compound	space group	functional	density [g/cm³]	mean distance to the nearest neighbour [Å]	lattice constant a [Å]	lattice constant c [Å]	mean distance from the Zr site to its 6 nearest neighbours [Å]	experiment
zirconium(III) nitride	P6₃/mmc, hexagonal	GGA-PBEsol	7.112	2.311	3.170	5.648	2.311	ZrN (fcc, Fm-3m): density = 7.09 g/cm³